Simulation summary

At the rev-vdW-DF2//r2SCAN+rVV10 level, H2O adsorbed on a full inhibitor layer of aniline (bound by aniline → C6H6N* + ½ H2; 2.7 per nm²) on clean (110) facet of W (supercell area of 1.48 nm²) (remark: r2SCAN+rVV10 missed its lab check on layers' densities and losses) shows an adsorption energy for molecular (undissociated) adsorption, negative if favorable of -0.35 eV.
At the r2SCAN+rVV10 level, tricarbonyl(cycloheptatriene)molybdenum adsorbed on OH-terminated amorphous HfO2 (6.7 OH nm⁻²) (supercell area of 1.19 nm²) (remark: not checked against measurements; one patch of a glass that a learned potential made) shows an adsorption energy for molecular (undissociated) adsorption, negative if favorable of -1.22 eV.
At the optB88-vdW//r2SCAN+rVV10 level, Mo(CO)6 adsorbed on a full inhibitor layer of bis(dimethylamino)dimethylsilane (bound by SiMe2(NMe2)2 → SiC4H12N* + C2H6N*; 1.1 per nm²), less one molecule per cell, on clean TiN(100) (supercell area of 1.78 nm²) (remark: not checked against measurements; its electronic state is in doubt) shows an adsorption energy for molecular (undissociated) adsorption, negative if favorable of -1.55 eV.
According to optB88-vdW//r2SCAN+rVV10, dicarbonyl(cyclopentadienyl)cobalt adsorbed on a full inhibitor layer of acetic acid (bound by AcOH + OH* → C2H3O2* + H2O; 3.4 per nm²) on OH-terminated amorphous SiO2 (4.1 OH nm⁻²) (supercell area of 1.45 nm²) (remark: not checked against measurements; one patch of a glass that a learned potential made; the slab has a lower form) has an adsorption energy for molecular (undissociated) adsorption, negative if favorable of -0.82 eV.
According to optB88-vdW//r2SCAN+rVV10, H2 adsorbed on a full inhibitor layer of butyltrihydroxysilane (bound by Si(nBu)(OH)3 → SiC4H11O3* + ½ H2; 5.1 per nm²) on clean (0001) facet of Ru (supercell area of 1.57 nm²) (remark: r2SCAN+rVV10 missed its lab check on layers' densities and losses) has an adsorption energy for molecular (undissociated) adsorption, negative if favorable of -0.05 eV.
According to optB88-vdW//r2SCAN+rVV10, (cyclopentadienyl)trimethoxohafnium adsorbed on a full inhibitor layer of acetylacetone (enol) (bound by Hacac → C5H7O2* + ½ H2; 2.7 per nm²), less one molecule per cell, on clean (111) facet of Cu (supercell area of 1.48 nm²) (remark: not checked against measurements; the inhibitors move aside, over an unknown barrier) has an adsorption energy for molecular (undissociated) adsorption, negative if favorable of -0.81 eV.